Calculated properties

## Bi2La4PS in Imma, no. 74
r²SCAN+rVV10 results
permittivity at 633 nm (ε1): 7.2
permittivity at 633 nm (ε2): 7.0

## AlPdYb in Pnma, no. 62
r²SCAN results
elastic constant (C44): 53.4 GPa
elastic constant (C55): 32.6 GPa
elastic constant (C66): 30.9 GPa